Calculated properties

## Si5C3(11-20) surface (No. 156), 6.3 Å thick film
HSE03 results
remark: doubtful: the gap is so narrow that the bands may be crossed or inverted
computed electronic band gap: 0.11 eV

## ScRuPtSn (I-4m2), (100) surface, 8.6 Å film
optB88-vdW results
computed electronic band gap: 0.00 eV